Within RPBE-D3//r2SCAN+rVV10, AlMe3 adsorbed on bare GaP(110) (coverage 0.80 per nm², intact) (remark: the same calculation in r2SCAN+rVV10 missed its lab check; counts from the monomer, though the vapour can be largely dimers) is found to have an adsorption energy, defined as E(adsorbate/surface) − E(surface) − E(free adsorbate) of -1.14 eV.
Interstitial H (charge +1; 0.8 Å into the amorphous SiO2 from the interface at the C face (000-1) of 4H-SiC; nearest its centre are H at 0.0 Å, O at 1.0 Å and O at 1.5 Å) in a stack of 4H-SiC substrate with its polar faces covered by nitrided SiO2 was studied in PBEsol on HSE06 geometries (remark: atoms' shifts narrowly missed their lab check; one small model of the interface), where its initial-state shift in the 1s binding energy of one oxygen atom caused by the defect centered 3.3 Å away equals 0.93 eV, its defect-induced initial-state Si 2p binding-energy shift for one atom 3.3 Å from the defect center (lower-valued of 2 site types at that distance) equals 0.49 eV and its defect-induced initial-state Si 2p binding-energy shift for one atom 3.3 Å from the defect center (higher-valued of 2 site types at that distance) equals 0.80 eV.
Within DFT (r2SCAN), the O2 interstitial in amorphous In-Zn oxide with a cation ratio of In:Zn = 1:2 (at a site beside a void where it rests at charge 0 as a triplet O2 molecule, with O bonded to In at 2.52 Å, In at 2.55 Å, and O bonded to Zn at 2.49 Å, Fermi level at the conduction band minimum, against O2 gas) (remark: a learned potential made the glass; not checked against measurements, and a related check on crystals missed; without dispersion; one site in one model; includes a lasting rearrangement of the glass) is found to have a formation energy of the defect in the -2 charge state of 0.32 eV.
The reaction Mo(C6H6)2 → C12H11Mo* + H* (by C-H scission, on the surface's metal atoms) at a full inhibitor layer of acetylacetone (enol) (bound by Hacac → C5H7O2* + ½ H2; 3.4 per nm²) on bare TiN(100) (1.78 nm² cell, gas at 10 Pa) was studied in transition-state theory on rev-vdW-DF2//r2SCAN+rVV10 (remark: not checked against measurements; a structure isn't fully relaxed; from a constrained structure, not a true saddle; its electronic state is in doubt; the final products' energy is unknown; with estimated vibrations), where its log10 of net reaction events per site per second at 150 °C, disregarding competing reactions equals -57.4, its log10 of net reaction events per site per second at 250 °C, disregarding competing reactions equals -46.4 and its log10 of net reaction events per site per second at 350 °C, disregarding competing reactions equals -38.9.
gaseous TaClBr2⁻ (quartet, anion of: dibromochlorotantalum) was studied in ωB97X-D3(BJ), where its R_Ta–Cl equals 2.378 Å, its Ta–Br distance (center to ligand) equals 2.527 Å, its θ(Br–Ta–Br) equals 122 deg and its angle subtended at Ta by Br and Cl equals 119 deg.
Within ωB97X-D3(BJ), the transition state of the gas-phase protolysis Si(CH3)3(N(CH3)2) + HCl → SiCl(CH3)2(N(CH3)2) + CH4 (on the singlet surface) is found to have a H···C separation in the nascent bond of 1.23 Å and a Mayer bond order of the forming H-C bond of 0.55.
Within PBE0-D3(BJ)//ωB97X-D3(BJ), the reactant complex of the gas-phase oxidative addition Rh(C2H4)(acac) + SiH2Cl2 → Rh(SiH2Cl)(C2H4)(acac)Cl (singlet; acac: acetylacetonate) (remark: not checked against measurements) is found to have a H(298 K) − ΣH(free reactants, 298 K) of -183.7 kJ/mol.
MgNi2P (space group #62) (r2SCAN-relaxed structure, c < b < a) was studied in DFT-PBEsol, where its specific Sharvin conductance, (111) plane equals 0.327 ×10¹⁵ S/m².
gaseous Si(NsBu2) (name: (di-sec-butylamido)silicon) was studied in ωB97M-V without VV10//ωB97X-D3(BJ) (remark: not checked against measurements), where its mean static electronic polarizability volume α′ equals 21.1 Å³.
Within LDA on r2SCAN+rVV10 geometries, a vacuum-separated ZrO2 (110) slab containing 6 cation planes and constructed from the tetragonal structure (space group P42/nmc) (orientation given for a 3.6 × 3.6 × 5.2 Å bulk cell, each surface carrying 2 adsorbed NH3 per 26 Å²) (remark: not checked against measurements; it may have no barrier to the lower form; only metastable) is found to have a γ_surf (mean of both faces, relative to the crystal and free NH3 at 0 K) of 0.44 J/m^2, an excess energy over the bulk monoclinic (P21/c) polymorph and free NH3 molecules at 0 K of 174.6 meV per cation and an average adsorption energy E_ads per NH3 molecule, referenced to the clean slab (negative if favourable) of -1.417 eV.
Ta on the Cd site in wurtzite CdSe (space group #186) was studied in hybrid DFT (HSE06) (remark: spin-orbit coupling matters here, and is left out; less sure for a partly filled d or f shell), where its (3+/2+) CTL above the VBM equals 0.65 eV, its (3+/2+) CTL below the CBM equals 0.94 eV, its (2+/1+) CTL above the VBM equals 1.06 eV and its (2+/1+) CTL below the CBM equals 0.53 eV.
The reaction Ga* + 3 Hhfac(g) → Ga vacancy holding 3 H + Ga(hfac)3(g) at a top Ga atom (originally bonded to 3 O) on bare β-Ga2O3(010) (1.37 nm² cell) was studied in HSE06-D3(BJ)//r2SCAN+rVV10 (remark: r2SCAN+rVV10 missed its lab check on which materials etch; the surface is metastable, as it has a lower form), where its overall reaction energy per atom removed equals -4.06 eV.
BN(C(CH3)(NCH3))(CH3) on Ru(10-11) was studied in optB88-vdW//rev-vdW-DF2 (remark: the same calculation in rev-vdW-DF2 missed its lab check), where its ΔEf [BH3(g)/NH3(g)/CH4(g)/H2(g) reference] equals -0.09 eV.
single Ru atom on freestanding monolayer 1H-MoSe2 with an O_Se substitutional defect in the upper face was studied in rev-vdW-DF2 on r2SCAN+rVV10 geometries (remark: not checked against measurements; assumes that the spin changes freely), where its penetration barrier through the sheet from the most stable site equals 1.40 eV.
Within LC-ωPBE, an N(Al)2(Ga) dangling-bond defect near the interfaces of SiO2 with the polar faces of Al0.25Ga0.75N (0.8 Å into the Al0.25Ga0.75N from interface 2, the N face, (000-1), of Al0.25Ga0.75N against SiO2, total charge 0, reaction: N• + H2 → N-H + H) (remark: one path at one site in one model; not checked against measurements) is found to have an IS energy referenced to the separated reactants, neutral dangling bond and gas-phase H2 of 0.65 eV, a transition-state energy relative to the isolated neutral dangling bond and gas-phase H2 of 0.80 eV, an EFS − E(DB⁰) − E(H2, gas) of -0.01 eV and an energy of the separated products relative to the separated reactants of -0.39 eV.
Within DFT (r2SCAN), YMgCu4 (space group #216) (after r2SCAN structural relaxation) is found to have a vF (Fermi-surface average) of 5.85 ×10⁵ m/s.